Hf2 Mo1 Pd1 [Fm-3m], neutral antisite Pd on the Mo sublattice, supercell of 32 atoms / DFT (r2SCAN) / N(E) within ~0.4 eV of EF: 0.577 states/eV per atom